1. AlN glass (atomic ratio Al:N = 50:50), Ni incorporated on the Al site (Ni_Al), mean value for the sites sampled: HSE06 (remark: this method failed its lab check in oxides; a learned potential made the glass; only 2 of 6 sites gave a value) effective correlation energy U (charge 0) 0.98 eV